Q: What does optB88-vdW give for a two-dimensional crystal of monoclinic WMoS$_2$Se$_2$ (space group Cm) (2 layers) (remark: doubtful)?
A: The E$_{vac}$ − E$_{CBM}$ is 3.66 eV.

Task: estimate the PBE+D3(BJ) result for a two-dimensional crystal of monoclinic HfZrS$_4$ (hafnium zirconium sulfide) (space group C2/m) (3 layers).
Answer: E$_{vac}$ − E$_{CBM}$ 5.34 eV

Task: estimate the DFT-r2SCAN result for a two-dimensional crystal of BiSbSTe$_2$ (remark: doubtful).
Answer: E$_{vac}$ − E$_{CBM}$ 3.93 eV

Task: estimate the DFT-PBE result for the (110) surface of CaSeO3 (space group Pnma) (10.3 Å film).
Answer: E$_{vac}$ − E$_{CBM}$ 2.00 eV